First-principles data

Task: estimate the r²SCAN result for Rh2SnBi [P-6m2].
Answer: reflectance (450 nm) 43 %, reflectance (550 nm) 54 %, reflectance (633 nm) 57 % and reflectance (650 nm) 57 %

Task: estimate the r²SCAN+rVV10 result for NH4BH4 [Pma2].
Answer: electron density of states mass 0.55 m_e, effective density of conduction states at 300 K 1e+19 per cm³, distance to the next conduction band 1.53 eV, hole mass 1.5 m_e, hole density of states mass 5.3 m_e and effective density of valence states at 300 K 3.1e+20 per cm³

Q: What does r²SCAN+U shifted to the HSE06 gap give for O9Sc2V4 [No. 13]?
A: The refractive index at 589 nm (along b) is 2.34, the refractive index at 589 nm (at 14° from c) is 2.43 and the refractive index at 589 nm (at 46° from a) is 2.47.

Q: What does r²SCAN+rVV10 give for Ac2IrTe [R-3m]?
A: The band centre from the Fermi level (filled shells, Te 5s) is -11.24 eV, the electrons per atom (filled shells, Te 5p) is 4.4 and the band centre from the Fermi level (filled shells, Te 5p) is -2.96 eV.

Q: What does r²SCAN+rVV10 give for C4H6AuClN2 [P-1]?
A: The calculated least direct gap is 3.56 eV and the calculated band gap with spin-orbit coupling is 3.39 eV.

Q: What does r²SCAN give for GaSc2Zn3 [No. 25]?
A: The field gradient Vzz (Ga) is 7.83 ×10²¹ V/m², the field gradient's asymmetry (Ga) is 0.07, the quadrupole coupling size (Ga) is 32.4 MHz and the highest NQR line (Ga) is 16.2 MHz.

Q: What does r²SCAN+rVV10 give for C16H12Cl2O4 [No. 2]?
A: The mean Bader basin volume (C) is 9.7 Å³, the mean Bader basin volume (H) is 6.2 Å³, the mean Bader basin volume (O) is 16.0 Å³ and the mean Bader basin volume (Cl) is 30.1 Å³.

Q: What does r²SCAN+rVV10 shifted to the HSE06 gap give for C16H16N2O2 [P-1]?
A: The refractive index at long wavelengths is 1.83, the electronic permittivity is 3.34, the refractive index at 589 nm is 1.90, the birefringence at long wavelengths is 0.543, the birefringence at 589 nm is 0.665 and the Abbe number is 13.

Q: What does r²SCAN give for Fe3Ge2 [P-6m2]?
A: The mean Bader basin volume (Fe) is 11.7 Å³ and the mean Bader basin volume (Ge) is 16.9 Å³.

Task: estimate the r²SCAN result for AgAl3Zr2 [No. 166].
Answer: permittivity at 633 nm (ε1) 2.5 and permittivity at 633 nm (ε2) 19

Task: estimate the r²SCAN result for PbZrO3 [Pnma].
Answer: electron density of states mass 0.42 m_e, effective density of conduction states at 300 K 6.8e+18 per cm³, distance to the next conduction band 0.46 eV, hole mass 0.97 m_e, hole density of states mass 2.0 m_e and effective density of valence states at 300 K 7e+19 per cm³

Q: What does r²SCAN+U give for Br8Li2PbPu [No. 2]?
A: The nearest neighbours (Li–Br) is 2.50 Å, the nearest neighbours (Pu–Br) is 2.73 Å and the nearest neighbours (Pb–Br) is 2.99 Å.